Simulation summary

1. O4VY in I41/amd, Ir replacing Y (Ir_Y), 1 in 6: GGA-PBEsol calculated largest spacing between adjacent energy levels near the Fermi level 1.543 eV, calculated HOMO-LUMO gap 1.543 eV [expt.: undoped O4VY (I41/amd): band gap 3.7 eV (host lattice of activated phosphor)]
2. CaHf4Zn5 in P4/mmm, (110) surface plane, 9.4 Å film: HSE E_vac − EF 3.92 eV
3. Ge2MoV2 in P4/mbm: PET-OMat-S (machine-learned potential) volume 14.6 A^3/atom
4. La4Zn3Bi8 in Fmm2, neutral O interstitial, 30-atom cell, from the pure elements: DFT-LDA (remark: doubtful: it includes the strain energy of another functional's geometry) formation energy -2.78 eV
5. GaInS2 in Cm, 2D sheet, 3 layers: rev-vdW-DF2 cleavage energy Ecl 0.43 J/m2
6. SrNiGe2 in R-3m, (11-20) surface, 6.0 Å film: BEEF-vdW (remark: doubtful) average DOS within approximately ±0.2 eV of the Fermi level 0.573 states/eV per atom
7. Bi2S3Sb2Te3, Zr replacing Bi (Zr_Bi) in a sheet, 1 in 4: r²SCAN (remark: doubtful) E_vac − EF 4.27 eV
8. Ca3LaPt2Si2 in Pm: GGA-PBEsol ΔEf -0.80 eV/atom
9. Bi3InSe6 in Cmc21, (110) surface, 8.9 Å film: GGA-PBEsol E_vac − E_CBM 4.63 eV
10. MoS8Sn2V in P3m1, Br replacing S (Br_S) (site 2 of 8), 1 in 32: DFT-LDA (remark: doubtful: it includes the strain energy of another functional's geometry) substitution energy -0.76 eV
11. AlC2GeNb4 in P-6m2, neutral Ar interstitial (Ar_i), 32-atom cell: TPSS average DOS within approximately ±0.4 eV of the Fermi level 0.435 states/eV per atom
12. PPt3Y in Pm: HSE average DOS within approximately ±0.4 eV of the Fermi level 0.366 states/eV per atom
13. MoTa in Pmmm: HSE (remark: doubtful: it includes the strain energy of another functional's geometry) ΔEf -0.19 eV/atom
14. monoclinic O3W in P21/c, In replacing W (In_W) (site 2 of 2), 1 in 8: GGA-PBEsol (remark: doubtful: the cells may differ in a second way, such as a distortion that only some of them made, so their differences needn't come from the stated change) average bond length at the dopant site (6 nearest neighbors) 2.082 angstrom
15. MgRh2Si in Fm-3m, (110) surface plane, 8.4 Å film: r²SCAN E_vac − EF 4.38 eV
16. C16Ge2K6N18Pt3 in P1, far pair: GGA-PBEsol pair interaction energy (negative = attractive) -0.909 eV
17. Pd2PtZr in P4/mmm: r²SCAN cell length a 3.984 angstrom, cell parameter along the c axis 4.049 angstrom
18. Al4Ir5Zn in P4/mmm, (110) surface plane, 8.4 Å film: r²SCAN E_vac − EF 5.09 eV
19. CuS2Y in P212121, Sb replacing S (Sb_S) (site 1 of 2), 1 in 16: r2SCAN+D3(BJ) (remark: doubtful) net spin magnetisation per cell 0.333 μB, maximum site-projected spin moment 0.060 μB
20. Hg3Te7Zn4 in P1, Ga replacing Zn (Ga_Zn) (site 2 of 4), 1 in 8: BLYP (remark: doubtful: it includes the strain energy of another functional's geometry) substitution energy 0.46 eV
21. CrPt2V in P4/mmm: DFT-LDA (remark: doubtful) magnetic moment per atom 0.24 μB per atom
22. TiMoS2Se2 in P3m1, Cl substituting for S (next to 3 Ti), 1 in 8: r2SCAN+D3(BJ) cell length a 3.309 angstrom, cell parameter along the c axis 12.56 angstrom, average bond length at the dopant site (3 nearest neighbors) 2.515 angstrom, lattice volume change on a per-atom basis 0.193 %
23. ULa2O6 in P-3m1, (11-20) surface, 3.9 Å film: GGA-PBEsol E_vac − E_VBM 5.22 eV
24. O4V2Zn in P3m1, neutral O vacancy (Vac_O) (site 5 of 12), 42-atom cell, from the pure elements: WC (remark: doubtful: it includes the strain energy of another functional's geometry) formation energy 5.51 eV